Computed values

When CH3CHCHC(ads) → CH3CCHC(ads) + H(ads) on Al-terminated θ-phase CuAl2(001) is calculated with rev-vdW-DF2 (remark: this method missed its lab check), the activation barrier from the adsorbed reactant is 1.30 eV.
We ran rev-vdW-DF2 on the bond scission of adsorbed Ti(CH2)Cl3 that gives TiCl3* and CH2* on Si-terminated C54-type TiSi2(111) (remark: this method missed its lab check) and found that its activation barrier from the adsorbed reactant is 0.26 eV.
When the dissociation of adsorbed BH into adsorbed B and H on Ru(10-15) is calculated with rev-vdW-DF2 (remark: this method missed its lab check), the activation barrier from the adsorbed reactant is 0.17 eV.
When Al(N(CH3)2)I2* → Al(N(CH3)2)I* + I* on the Al-terminated Al3Ti(110) surface is calculated with optB88-vdW//rev-vdW-DF2 (remark: the same calculation in rev-vdW-DF2 missed its lab check), the activation barrier from the adsorbed reactant is 0.07 eV and the energy of the transition state relative to the gas-phase reactant is -2.63 eV.